near-interface In vacancy with 2 incorporated H atoms in an amorphous Al2O3/bixbyite In2O3(001) stack, depth into In2O3 (bixbyite) from interface 1: 3.7 Å by HSE (remark: one site in one model; this method missed its lab check) → A_iso(17O) of the atom with the highest spin population, q = 0 -45.8 MHz
Si2CN4 [Aea2, no. 41], yttrium-on-silicon substitution by r²SCAN → unpaired-electron count n_unp at a net charge of +3 0.0, unpaired-electron count n_unp at a net charge of 0 1, unpaired-electron count n_unp at a net charge of -1 0.0
aqueous cleavage of the Si-Si bond of Si(OH)2-Si on an edge of a ten-atom cage cut from silicon and capped with H, as on a (100) face (a cluster model of silicon) by acid hydrolysis with H3O⁺, reactants plus 3 explicit H2O, etchant conc. 1 M, direct non-adduct route by PBE0-D3(BJ)/SMD//B3LYP-D4 (remark: this method missed its lab check; in ωB97M-V/SMD it lies below a neighboring minimum, so is no barrier from that side; probably too high, as the hydronium must stay beside the bond) → TS2 free energy vs. free reactants (2 H transfers, 25 °C) 102.9 kJ/mol
metal-ferroelectric-metal stack of (111)-oriented Pca2_1 Hf0.5Zr0.5O2 and Pt(111) electrodes at zero bias, 6 cation planes thick, ordered alloy, fcc Pt strained to fit the film, abrupt single-domain model, polarization counted from cubic fluorite, with 1 O added for each outermost cation at its top interface, polarized away from the top interface by TASK on r2SCAN+rVV10 geometries (remark: the same calculation in HSE06 missed its lab check; an electrode reconstructed) → electron Schottky barrier height with polarization pointing away from the interface 3.62 eV, electron Schottky barrier height with polarization pointing toward the interface 2.86 eV, hole barrier height for polarization directed away from the interface 1.68 eV, hole injection barrier at the electrode to which the polarization points 2.44 eV
non-polar Pbcn phase of HfO2 with 12.5% of the cations replaced by Al and 6.25% by Mo, fully relaxed Hf26Al4Mo2O64 supercell, one special quasi-random structure by r2SCAN+rVV10 (remark: not checked against measurements) → shortest pseudocubic lattice parameter 4.838 Å, length of the middle pseudocubic axis 5.124 Å, maximum pseudocubic lattice parameter 5.651 Å
otherwise H-terminated C(111) diamond surface, reaction PH2* → PH* + H* (decomposition of an adsorbed fragment; the group's H moves to a surface C atom that is two bonds from its site) at two neighbouring top atoms (C-PH2 and bare C), slab area 0.88 nm² per cell by transition-state theory on HSE06-D3(BJ)//r2SCAN+rVV10 with a CCSD(T) cluster correction (remark: r2SCAN+rVV10 missed its lab check on barriers) → log10 of the barrier-crossing rate constant (k in s⁻¹) at 700 °C 10.9, log10 of the barrier-crossing rate constant (k in s⁻¹) at 900 °C 11.2, log10 of the barrier-crossing rate constant (k in s⁻¹) at 1100 °C 11.5
Al3Ru2 [I4/mmm, no. 139], vacancy-mediated tungsten diffusion, occupying the Al lattice site, associated with a missing Al atom by r²SCAN → Bader charge on W in the most stable configuration 0.81 e, local magnetic moment on W in the most stable configuration 0 Bohr magnetons, defect relaxation volume in the ground state -3.7 Å³, minimum W-Ru distance in the ground state 2.57 Å, minimum W-Al distance in the ground state 2.91 Å
beta-Ga2O3 [C2/m], Ge on Ga's site next to N on O's site, charge +1, spin 1/2, on the Ga site with 4 O at a mean 1.84 Å and the O site with 3 Ga at a mean 1.87 Å, about C1 symmetry, nucleus: Ge with 3 O at 1.76 to 1.77 Å and 1 N at 1.83 Å, part of the defect, 1.83 Å from the atom with the most spin by r2SCAN on HSE06 geometries → e²qQ/h of ⁷³Ge -21.1 MHz, site spin magnetisation (Voronoi-cell integration) -0.003 electrons
protonolysis reaction TaF3I2(g) + HI(g) → TaF2I3(g) + HF(g) by PW6B95-D3(BJ)//ωB97X-D3(BJ) (remark: the same calculation in ωB97M-V missed its lab check on transition metals' reaction enthalpies) → ΔH_r(T = 298 K) 32.5 kJ/mol
CuAl2 [I4/mcm], C16 structure, in tension along [100], other stresses relaxed by r²SCAN → frequency of the softest non-translational phonon mode in a small supercell under 8.8% tensile strain (negative values denote imaginary modes) 2.75 THz
α-Al2O3 [R-3c, no. 167], complex formed by an yttrium-on-aluminum substitution and a silicon-on-aluminum substitution, charge -1, atom: Si with 3 O at 1.76 Å, part of the defect by HSE06 ΔSCF on r2SCAN geometries (remark: such values missed their lab check; the frozen core may make Si's shifts 10 to 20% too large) → Si 2p XPS chemical shift vs. Si on the Al site (q = +1) -3.80 eV
amorphous In-Zn oxide (In:Zn = 1:2), 15 O atoms (those within 4 Å of the defect) at an O vacancy holding one H (charge -1; as H on metal; the missing O was bonded to 4 Zn; nearest metals Zn at 1.7 Å, Zn at 1.7 Å, Zn at 1.9 Å, Zn at 2.3 Å and Zn at 3.2 Å) by r²SCAN (remark: not checked against measurements; a learned potential made the glass; it may ionize in a larger cell; metals trap two of the electrons, and in HSE06 such forms are almost never as stable as charge +1; without the cell's charged background, about 0.2 eV higher per unit of positive charge) → average initial-state O 1s core-level binding energy shift relative to the same atoms in the defect-free structure -0.07 eV
reactant complex of the gas-phase ligand exchange AlH(CH3)2 + Al(N(CH3)2)3 → AlH(N(CH3)2)(CH3) + Al(N(CH3)2)2(CH3), 2S+1 = 1 by ωB97X-D3(BJ) → Al–C distance (bond formed in the reaction) 3.86 Å, Al-C Mayer bond order (bond formed by the reaction) 0.00
indium zinc oxide (amorphous, 1 In per 5 Zn), O atom (of a hydroxyl; neighbours Zn at 1.97 Å (which has 4 O), Zn at 2.01 Å (4 O), Zn at 2.06 Å (4 O); H at 1.006 Å; 1.01 Å from the defect) at interstitial H (charge +1; as a hydroxyl; nearest metals Zn at 2.2 Å, Zn at 2.3 Å, Zn at 2.4 Å, Zn at 2.5 Å and Zn at 2.6 Å) by LAK with a full core hole on r2SCAN geometries (remark: such values missed their lab check; a learned potential made the glass) → O K-edge onset energy relative to that of the same atom in the defect-free cell 2.06 eV, O K-edge XANES centroid shift (same atom, with defect minus without) 1.04 eV
attack of H3PO4(aq) that breaks the Si–N bond of SiF3-NHSiF3 (a cluster representing silicon nitride), 3 additional explicit water molecules, 1 M etchant, associative mechanism by r2SCAN-D4/SMD//B3LYP-D4 (remark: this method missed its lab check; ωB97M-V's Si-N barriers are far below those from measured etch rates) → ΔG‡ at 25 °C (maximum rise in G from the reactants or any prior minimum) 37.9 kJ/mol, decadic logarithm of the Eyring–Polanyi rate per bond in s⁻¹ at 25 °C with etchant at 1 mol dm⁻³ 6.1
adsorbate-free Al (111) facet, C atom (in C4F4; bonded to F and 2 C; C-F 1.34 Å, C-C 1.35 to 1.48 Å) of reacted hexafluorobutadiene (split into 2 × F (on Al) and C4F4 (on Al)), coverage 0.91 × 10¹⁴ cm⁻² by PBEsol ΔSCF on r2SCAN+rVV10 geometries (remark: not checked against measurements; other products may be lower) → core-level C 1s binding-energy shift (relative to C bonded to 2 C and F in gaseous C4F6, after adding the adsorbate-free surface's work function) -4.55 eV
gas-phase dissociation VCpF → VF + Cp by PBE0-D3(BJ)//ωB97X-D3(BJ) (remark: not checked against measurements) → BDE(0 K) 4.50 eV
the reaction MoBr4* → MoBr3* + Br* on Si-terminated hexagonal MoSi2(10-11) by rev-vdW-DF2 (remark: the surface itself rearranges; it probably has a faster way to split) → breaking Mo-Br bond distance at the TS 3.58 Å, rigid-slab imaginary frequency at the first-order saddle point, given as a positive number 26 cm-1, transition-state net Bader charge of the adsorbate -1.30 e, ZPE correction to E_a,fwd -0.01 eV
luzonite Ga0.75Al0.25As [P-43m, no. 215], interstitial zinc, ordered alloy by r²SCAN (remark: the guest may have taken a host atom's site) → Bader charge of the Zn atom in charge state 0 0.53 e
non-crystalline In–Ga–Zn oxide with [In]:[Ga]:[Zn] = 2:1:1, O atom (neighbours Zn at 1.89 Å (which has 4 O), Zn at 1.89 Å (4 O), In at 2.06 Å (5 O)), quenched sample no. 7, free of defects, convolved with a 1 eV broadening function, energies calibrated on the observed peak of ZnO by LAK with a full core hole on r2SCAN geometries (remark: not checked against measurements; a learned potential made the glass) → O K-edge XANES peak height (absolute cross section, peak 1 of 3) 0.90 Mb, O K-edge absorption cross section at the 2nd of 3 peaks 0.72 Mb, O K-edge absorption cross section at the 3rd of 3 peaks 0.51 Mb
Sb2Te3, knocked-on tellurium atom, tetradymite structure, site with 6 Sb neighbours, 140 atoms, T = 0 K, r2SCAN+rVV10 lattice, knock-on along [0.09 0.91 -1 -0.23] at 41° to the closest bond direction, path passing 0.9 Å from the Te atom 4.3 Å ahead by r2SCAN molecular dynamics → greatest distance of the primary recoil atom from its original site for an initial kinetic energy of 6.91 eV 1.80 Å, greatest distance of the primary recoil atom from its original site for an initial kinetic energy of 9.95 eV 2.72 Å, greatest distance of the primary recoil atom from its original site for an initial kinetic energy of 11.9 eV 3.42 Å, greatest distance of the primary recoil atom from its original site for an initial kinetic energy of 14.3 eV 3.95 Å, greatest distance of the primary recoil atom from its original site for an initial kinetic energy of 15.7 eV 4.19 Å, greatest distance of the primary recoil atom from its original site for an initial kinetic energy of 17.2 eV 4.47 Å
monoclinic (P21/c) HfO2 with Y on 3.12% of the cation sites and P on 3.12% of the cation sites, stress-free, one quasi-random Hf30YPO64 cell by HSE → ε_r^S (static, mean) 16.8, smallest eigenvalue of the static ε_r tensor at zero strain change 14.6, intermediate principal clamped static permittivity ε^S 17.1, greatest principal value of the static relative permittivity tensor at zero strain change 18.7
amorphous HfO2 slab, bare before O was replaced by 2 Cl at 5.0 per nm², recoil ejection of HfCl4 from the surface, kick away from the surface along its normal, on HfCl4 as a whole incl. bridging ligands, 1 Hf-O, 1 Hf-Cl and 1 Cl-Hf anchoring bonds, Hf 1.94 Å below the topmost atom, 1.19 nm² cell, 0 K by r²SCAN (remark: a learned potential made the glass; on a coarse k-mesh that may miss the band edges) → computed pre-kick E_gap of the slab 4.23 eV
ZrCl4⁻ formation from gaseous ZrCl4(OH2) by electron-induced dipolar dissociation with loss of H2O⁺ by CCSD(T)//ωB97X-D3(BJ) (remark: not checked against measurements) → thermodynamic threshold (T = 0 K) 11.59 eV